Zn3Se2S [Cc] by r2SCAN with HSE06 band edges => Fermi-level limit for hole doping measured upward from the top of the valence band -0.41 eV, n-type doping limit below the CBM -0.06 eV
Ga4NiCa [Cmcm], (010) facet, Ga termination above Ca and, on the other side, 2 Ga termination above Ga by r2SCAN => average surface energy of the two slab faces 1.04 J m-2, half the trace of the mean surface stress tensor (tensile positive) -0.1 N/m
Zr2MnSe4 [C2/m], (001) facet, Se termination above Zr by r2SCAN => surface energy per unit area 0.4 J m-2
La2Zr2O7 (lanthanum zirconate) [C2/m], O-site vacancy, crystallographic site 2c, frac. coords. [0, 0, 0.5] by r2SCAN with HSE06 band edges => number of unpaired electrons (q = +2) 0.00, number of unpaired electrons (q = +1) 1, number of unpaired electrons (q = 0) 0.00, number of unpaired electrons (q = -1) 1, number of unpaired electrons (q = -2) 2